First-principles data

Crystal & Symmetry & System & Theory & Remark & Result \\
\hline
LaO₄Ta & C2/c, #15 & (010) facet, 17.1 Å film & DFT-PBEsol & - & nearest-neighbor distance averaged over all atoms 1.964 Å; film thickness t from the outermost nuclear positions 16.17 Å; shortest nearest-neighbor distance 1.834 Å \\
Al₆NbTi & Cmmm, #65 & neutral Nb-on-Ti antisite defect, 48-atom cell & DFT (LDA) & - & density of electronic states g(E) within roughly 0.4 eV on either side of the Fermi level 0.313 states/eV per atom \\
TiAl4 & R-3m & (11-20) surface, 5.9 Å film & DFT-PBEsol & doubtful: it includes the strain energy of another functional's geometry & surface energy γ 1.32 J/m2 \\
PdSSe & P2₁/c, #14 & (001) facet, 11.6 Å film & DFT-PBEsol & - & WF 4.77 eV \\
NbO₄V & Imm2, #44 & (100) facet, 8.0 Å film & DFT-PBE & - & max. atomic spin moment m_s 1.699 Bohr magnetons \\
GaNi₃Zn₂ & P4/mmm, #123 & (110) facet, 7.9 Å film & MACE-MPA-0 (machine-learned potential) & - & surface energy γ 1.39 J/m2 \\
AgAl & R-3m & (11-20) surface, 7.4 Å film & optB88-vdW & - & calculated band gap 0.00 eV \\
InP & - & (110) film, about 8 Å thick, with As for the outermost P & DFT-PBE & - & calculated minimum direct band gap 1.168 eV \\